wurtzite zinc oxide (P63mc), Sn dopant on a Zn site complexed with a Mg dopant on a Zn site, charge +1, spin 1/2, about Cs symmetry, nucleus: Zn with 4 O at 1.94 to 2.04 Å, 3.31 Å from the atom with the most spin, mean of 2 alike by hybrid DFT (HSE06) (remark: probably depends on the cell's size; the isotropic part lacks core polarization) => zinc-67 hyperfine interaction along the principal axis of weakest coupling 18.0 MHz, intermediate-magnitude principal value of the ⁶⁷Zn hyperfine tensor 18.1 MHz, principal component of A(⁶⁷Zn) with the largest absolute value 18.8 MHz